Computed values

tetragonal CdCu$_{2}$GeSe$_{4}$, Mn at the Cd position, 1 out of 4
functional: PBEsol
net spin moment of the cell: 4.926 μB
largest spin moment on one atom: 4.145 μB

monoclinic AlNbO4 (space group C2/m), Cd substituting for Nb, 25% Cd
functional: PBEsol
net spin moment of the cell: 3 μB
largest spin moment on one atom: 0.918 μB

BaH$_{2}$O$_{7}$Cl$_{2}$ (space group C2/c), Se at the Cl position, 1 out of 4
functional: PBEsol+D3(BJ)
net spin moment of the cell: 1 μB
largest spin moment on one atom: 0.145 μB

CuLi$_{3}$Cl$_{4}$ (space group R3m), neutral vacancy on the Cu sublattice, simulation box of 32 atoms
functional: WC
remark: doubtful: the moment doesn't fit the electron count, so bands are partly filled on this k-mesh
net spin moment of the cell: 0.783 μB
largest spin moment on one atom: 0.184 μB

CsVS2O8 (space group P-3), neutral O vacancy (4-fold site), 36-atom cell
functional: r²SCAN
net spin moment of the cell: 6 μB
largest spin moment on one atom: 1.657 μB

Cs4HF3 (space group Pm-3m), neutral Cs vacancy (next to 6 F), 32-atom cell
functional: SCAN+rVV10
remark: doubtful: the run may have ended in a false, metastable or unconverged electronic or spin state
net spin moment of the cell: 0.003 μB
largest spin moment on one atom: 0.000 μB

molybdite (MoO$_{3}$), Fe at the Mo position, doped with 6.25% iron
functional: EV93
remark: doubtful: the cells may differ in a second way, such as a distortion that only some of them made, so their differences needn't come from the stated change
net spin moment of the cell: 2 μB
largest spin moment on one atom: 1.494 μB

MoY$_{3}$O$_{6}$ (space group R$\bar{3}$), vanadium at the Mo position (site 2 of 2), 1 out of 4
functional: r²SCAN
net spin moment of the cell: 11 μB
largest spin moment on one atom: 1.987 μB